Simulation summary

## SiO2 on a Si(111) substrate (model #2), Si dangling bond (backed by three Si, a centre of the Pb family) near the interface, z = 1.6 Å into Si, with z = 0 at interface 1
HSE results
remark: one site in one model; this method missed its lab check
isotropic HFCC (29Si) of the atom with the largest spin population, charge state 0: -277.1 MHz